At the HSE06 level, Al3O7P (C2, no. 5) shows a theoretical band gap of 6.37 eV.